* Mg2TeSe [R3m], temperature: 300: GGA-PBEsol phonon thermal conductivity κ_ph in the best heat-conducting direction at 300 K (Boltzmann transport, PBEsol functional) 9.24 W m-1 K-1, average lattice thermal conductivity of the isotopically pure crystal at 300 K (BTE, PBEsol) 8.95 W m-1 K-1, 4ph share of the total scattering rate of heat-carrying phonons in a PBEsol phonon BTE calculation at 300 K 18.7 %, Λ_50 (PBEsol phonon BTE, 300 K) 63.6 nm, κ_L along a at 300 K (PBEsol, phonon BTE) 9.24 W m-1 K-1, PBEsol phonon thermal conductivity in the b direction at 300 K from Boltzmann transport theory 9.24 W m-1 K-1